Relaxed structures from a DFT study of B on Si's site next to a vacancy of C in SiC (F-43m); 3C polytype

They can include metastable forms, forms that only their symmetry keeps from distorting, and reference structures, such as a clean host or a free molecule. Many lattices were held, and may come from another functional. Learned potentials proposed many of the starting structures, and made any amorphous part.

A supercell with the defect (1 B, 44 C and 44 Si atoms, charge +1), relaxed in r2SCAN:
89
Lattice="6.535 6.535 -4.3567 -6.535 4.3567 -6.535 -6.535 4.3567 6.535" pbc="T T T"
C -1.092 9.802 -9.783
Si -2.195 10.897 -8.708
C -1.08 7.624 -7.628
C -3.268 9.811 -7.627
C 1.073 9.799 -7.616
B -4.099 6.794 -6.795
Si -2.181 8.71 -6.553
Si 2.184 8.703 -6.528
Si -4.362 10.898 -6.538
Si -0.012 10.885 -6.517
C -3.337 7.553 -5.56
C -1.08 5.444 -5.446
C 1.09 7.62 -5.447
C -5.448 9.807 -5.448
C -1.102 9.791 -5.444
C -3.272 11.984 -5.447
C -5.433 14.19 -5.42
Si 0.007 4.356 -4.354
Si -2.202 6.533 -4.411
Si 2.18 6.536 -4.352
Si -4.359 8.685 -4.411
Si -0.006 8.706 -4.358
Si -6.533 10.893 -4.357
Si -2.187 10.887 -4.358
Si -4.355 13.07 -4.354
Si -4.361 4.319 -4.314
Si -6.574 6.527 -4.316
C -7.633 5.435 -3.258
C 1.093 5.442 -3.261
C -3.288 5.455 -3.291
C -5.435 7.598 -3.292
C -1.11 7.613 -3.288
C 3.266 7.636 -3.263
C -7.626 9.802 -3.264
C -3.274 9.777 -3.29
C 1.082 9.806 -3.271
C -5.44 11.981 -3.268
C -1.069 3.265 -3.25
Si 0.056 2.18 -2.154
Si -2.172 4.348 -2.182
Si 2.195 4.357 -2.18
Si -4.357 6.532 -2.173
Si -0.007 6.533 -2.186
Si -8.726 6.553 -2.166
Si -6.541 8.712 -2.182
Si -2.18 8.705 -2.189
Si 2.172 8.73 -2.17
Si -8.713 10.908 -2.179
Si -4.35 10.877 -2.19
Si -6.533 13.056 -2.175
C -1.061 1.103 -1.065
C -3.268 3.269 -1.093
C -5.456 5.449 -1.088
C -1.071 5.425 -1.092
C -7.645 7.646 -1.086
C -3.26 7.614 -1.091
C 1.084 7.635 -1.089
C -5.438 9.792 -1.1
C -1.089 9.806 -1.093
C -3.262 11.98 -1.091
C 1.204 3.202 -1.026
C -9.869 9.916 -1.022
Si -2.182 2.181 0.001
Si 0.052 4.33 -0.004
Si -4.361 4.358 0
Si -6.546 6.548 0.002
Si -2.163 6.524 -0.003
Si -4.35 8.709 -0.002
Si -0.004 8.723 0
Si -8.738 8.77 0.001
Si -6.529 10.885 -0.005
Si -2.169 10.889 0
C -1.063 3.244 1.08
C -3.256 5.438 1.084
C -7.636 5.454 1.085
C -5.441 7.625 1.087
C -1.081 7.628 1.088
C -9.822 7.653 1.082
C -3.261 9.809 1.089
Si -6.538 4.364 2.174
Si -2.174 4.356 2.187
Si -8.705 6.542 2.191
Si -4.349 6.535 2.172
Si -2.178 8.712 2.167
Si -0.036 10.858 2.187
C -3.273 3.29 3.287
C -5.443 5.45 3.259
C -3.258 7.631 3.257
Si -4.357 4.414 4.382

A supercell with the defect (1 B, 44 C and 44 Si atoms, charge +1), relaxed in HSE06:
89
Lattice="6.535 6.535 -4.3567 -6.535 4.3567 -6.535 -6.535 4.3567 6.535" pbc="T T T"
C -1.092 9.803 -9.783
Si -2.195 10.897 -8.708
C -1.08 7.624 -7.628
C -3.268 9.811 -7.627
C 1.072 9.799 -7.616
B -4.098 6.793 -6.796
Si -2.182 8.71 -6.553
Si 2.183 8.703 -6.528
Si -4.362 10.898 -6.538
Si -0.012 10.885 -6.517
C -3.338 7.552 -5.561
C -1.08 5.444 -5.446
C 1.09 7.619 -5.447
C -5.448 9.808 -5.448
C -1.103 9.791 -5.444
C -3.272 11.985 -5.447
C -5.433 14.191 -5.419
Si 0.007 4.356 -4.354
Si -2.203 6.533 -4.411
Si 2.18 6.536 -4.352
Si -4.358 8.685 -4.412
Si -0.006 8.706 -4.358
Si -6.533 10.893 -4.357
Si -2.187 10.887 -4.358
Si -4.355 13.07 -4.354
Si -4.361 4.318 -4.312
Si -6.574 6.527 -4.315
C -7.632 5.434 -3.258
C 1.093 5.442 -3.26
C -3.289 5.455 -3.292
C -5.436 7.597 -3.293
C -1.11 7.613 -3.288
C 3.266 7.636 -3.263
C -7.626 9.802 -3.264
C -3.274 9.777 -3.291
C 1.081 9.805 -3.271
C -5.44 11.981 -3.267
C -1.069 3.265 -3.25
Si 0.057 2.181 -2.154
Si -2.172 4.349 -2.182
Si 2.195 4.357 -2.18
Si -4.357 6.532 -2.173
Si -0.007 6.533 -2.186
Si -8.726 6.553 -2.167
Si -6.541 8.711 -2.183
Si -2.18 8.705 -2.188
Si 2.172 8.73 -2.17
Si -8.713 10.908 -2.179
Si -4.35 10.877 -2.19
Si -6.533 13.056 -2.175
C -1.06 1.103 -1.065
C -3.268 3.269 -1.094
C -5.456 5.449 -1.088
C -1.071 5.424 -1.092
C -7.645 7.647 -1.087
C -3.26 7.614 -1.091
C 1.084 7.635 -1.089
C -5.438 9.792 -1.1
C -1.089 9.806 -1.093
C -3.262 11.981 -1.091
C 1.205 3.2 -1.024
C -9.87 9.917 -1.022
Si -2.182 2.181 0.001
Si 0.053 4.329 -0.004
Si -4.361 4.358 0
Si -6.546 6.548 0.002
Si -2.163 6.524 -0.003
Si -4.349 8.709 -0.002
Si -0.003 8.724 0.001
Si -8.738 8.77 0
Si -6.529 10.885 -0.005
Si -2.169 10.889 0
C -1.062 3.243 1.08
C -3.256 5.437 1.084
C -7.637 5.454 1.085
C -5.441 7.625 1.087
C -1.081 7.629 1.088
C -9.823 7.654 1.083
C -3.261 9.81 1.089
Si -6.538 4.364 2.174
Si -2.174 4.355 2.186
Si -8.705 6.542 2.191
Si -4.349 6.535 2.172
Si -2.178 8.712 2.167
Si -0.037 10.857 2.188
C -3.273 3.29 3.287
C -5.443 5.45 3.259
C -3.258 7.631 3.258
Si -4.356 4.415 4.382

A supercell with the defect (1 B, 44 C and 44 Si atoms, charge +1), relaxed in PBEsol:
89
Lattice="6.535 6.535 -4.3567 -6.535 4.3567 -6.535 -6.535 4.3567 6.535" pbc="T T T"
C -1.091 9.804 -9.781
Si -2.197 10.896 -8.707
C -1.081 7.622 -7.626
C -3.27 9.81 -7.625
C 1.072 9.801 -7.618
B -4.103 6.789 -6.792
Si -2.185 8.707 -6.552
Si 2.183 8.705 -6.53
Si -4.363 10.898 -6.537
Si -0.013 10.884 -6.516
C -3.344 7.546 -5.562
C -1.079 5.443 -5.446
C 1.09 7.619 -5.448
C -5.45 9.808 -5.447
C -1.104 9.789 -5.443
C -3.271 11.984 -5.448
C -5.432 14.192 -5.419
Si 0.008 4.355 -4.354
Si -2.203 6.534 -4.412
Si 2.179 6.536 -4.351
Si -4.357 8.684 -4.412
Si -0.006 8.705 -4.358
Si -6.534 10.893 -4.355
Si -2.187 10.887 -4.358
Si -4.354 13.069 -4.354
Si -4.369 4.327 -4.322
Si -6.565 6.519 -4.324
Si 6.507 6.51 -4.34
C -7.631 5.434 -3.259
C 1.093 5.441 -3.259
C -3.289 5.456 -3.293
C -5.434 7.597 -3.294
C -1.111 7.612 -3.288
C 3.264 7.637 -3.262
C -7.627 9.801 -3.263
C -3.274 9.776 -3.291
C 1.08 9.806 -3.272
C -5.44 11.981 -3.267
C -1.069 3.265 -3.249
Si 0.056 2.182 -2.154
Si -2.174 4.35 -2.184
Si 2.193 4.354 -2.177
Si -4.357 6.532 -2.172
Si -0.007 6.534 -2.186
Si -8.724 6.552 -2.169
Si -6.54 8.709 -2.185
Si -2.18 8.705 -2.187
Si 2.171 8.731 -2.17
Si -8.716 10.906 -2.176
Si -4.349 10.877 -2.19
Si -6.533 13.055 -2.174
C -1.06 1.104 -1.064
C -3.27 3.27 -1.094
C -5.457 5.449 -1.088
C -1.071 5.424 -1.092
C -7.645 7.647 -1.087
C -3.259 7.614 -1.089
C 1.083 7.636 -1.088
C -5.437 9.791 -1.1
C -1.089 9.807 -1.093
C -3.262 11.981 -1.091
C 1.206 3.194 -1.018
C -9.876 9.918 -1.016
Si -2.184 2.181 0
Si 0.052 4.328 -0.006
Si -4.362 4.358 0
Si -6.547 6.549 0.002
Si -2.162 6.524 -0.002
Si -4.348 8.709 -0.001
Si -0.003 8.726 0.003
Si -8.738 8.77 -0.001
Si -6.528 10.883 -0.005
Si -2.167 10.89 0.002
C -1.061 3.242 1.079
C -3.255 5.436 1.084
C -7.638 5.455 1.084
C -5.441 7.624 1.087
C -1.081 7.629 1.089
C -9.823 7.655 1.081
C -3.261 9.811 1.09
Si -6.539 4.365 2.174
Si -2.172 4.353 2.186
Si -8.707 6.545 2.191
Si -4.348 6.534 2.172
Si -2.177 8.713 2.168
C -3.273 3.29 3.287
C -5.443 5.45 3.258
C -3.258 7.63 3.259
Si -4.355 4.415 4.382

A supercell with the defect (1 B, 44 C and 44 Si atoms, charge +1), relaxed in RPBE:
89
Lattice="6.535 6.535 -4.3567 -6.535 4.3567 -6.535 -6.535 4.3567 6.535" pbc="T T T"
Si -0.023 10.872 -10.867
C -1.09 9.805 -9.781
Si -2.196 10.896 -8.707
C -1.081 7.621 -7.627
C -3.27 9.81 -7.625
C 1.071 9.801 -7.619
B -4.103 6.789 -6.792
Si -2.185 8.706 -6.551
Si 2.183 8.705 -6.531
Si -4.363 10.898 -6.537
Si -0.013 10.884 -6.516
C -3.344 7.545 -5.561
C -1.079 5.443 -5.446
C 1.09 7.62 -5.448
C -5.45 9.808 -5.448
C -1.105 9.789 -5.443
C -3.271 11.984 -5.448
C -5.432 14.195 -5.417
Si 0.008 4.355 -4.353
Si -2.203 6.534 -4.412
Si 2.18 6.536 -4.351
Si -4.357 8.684 -4.412
Si -0.006 8.705 -4.358
Si -6.533 10.893 -4.355
Si -2.188 10.887 -4.358
Si -4.354 13.07 -4.354
Si -4.377 4.333 -4.328
Si -6.56 6.511 -4.33
C -7.631 5.433 -3.26
C 1.093 5.442 -3.259
C -3.291 5.456 -3.295
C -5.434 7.594 -3.296
C -1.111 7.612 -3.288
C 3.264 7.637 -3.262
C -7.627 9.8 -3.263
C -3.274 9.776 -3.291
C 1.08 9.806 -3.272
C -5.439 11.981 -3.267
C -1.069 3.265 -3.249
Si 0.056 2.182 -2.154
Si -2.176 4.35 -2.185
Si 2.193 4.354 -2.177
Si -4.357 6.531 -2.172
Si -0.007 6.534 -2.185
Si -8.724 6.552 -2.169
Si -6.54 8.707 -2.186
Si -2.18 8.706 -2.187
Si 2.171 8.731 -2.17
Si -8.716 10.906 -2.176
Si -4.349 10.877 -2.19
Si -6.533 13.056 -2.174
C -1.057 1.105 -1.062
C -3.269 3.27 -1.094
C -5.457 5.449 -1.088
C -1.072 5.424 -1.092
C -7.645 7.646 -1.087
C -3.259 7.614 -1.09
C 1.083 7.637 -1.087
C -5.436 9.79 -1.101
C -1.089 9.807 -1.092
C -3.262 11.981 -1.09
C 1.204 3.195 -1.019
C -9.876 9.916 -1.016
Si -2.183 2.181 0
Si 0.052 4.328 -0.006
Si -4.362 4.358 0
Si -6.547 6.549 0.002
Si -2.162 6.524 -0.002
Si -4.348 8.709 -0.001
Si -0.003 8.728 0.004
Si -8.738 8.77 -0.001
Si -6.528 10.883 -0.005
Si -2.166 10.891 0.003
C -1.059 3.24 1.079
C -3.254 5.436 1.084
C -7.639 5.456 1.085
C -5.44 7.624 1.087
C -1.081 7.629 1.09
C -9.825 7.657 1.081
C -3.261 9.811 1.09
Si -6.54 4.366 2.174
Si -2.171 4.352 2.186
Si -8.709 6.547 2.191
Si -4.347 6.534 2.172
Si -2.176 8.714 2.168
C -3.273 3.29 3.287
C -5.443 5.45 3.258
C -3.258 7.631 3.259
Si -4.355 4.415 4.382
